formula  system  method  remark  result
Ge dangling bond with three Ge back-bonds in the near-interface region of Ge(111) covered by GeO$_2$  1.0 Å into the Ge from interface 1, total charge 0, reaction: Ge• + H2 → Ge-H + H  HISS  one path at one site in one model; the released atom ends up bonded, not free; may include a change elsewhere in the stack; not checked against measurements  apparent reaction barrier measured from the isolated neutral dangling bond and gaseous H$_2$ 1.63 eV; E$_{FS}$ relative to neutral DB + H$_2$(g) 0.44 eV
a C dangling bond (backed by three Si, a C adatom on the hollow site) near the interface of SiO2 on the polar faces of 4H-SiC (model 3)  0.5 Å into the amorphous SiO2 from interface 1, the Si face, (0001), of 4H-SiC against SiO2, total charge 0, reaction: C• + H2 → C-H + H  RPBE  one path at one site in one model; no saddle lies above both ends; the same calculation in HSE06 missed its lab check  apparent reaction barrier measured from the isolated neutral dangling bond and gaseous H$_2$ 0.74 eV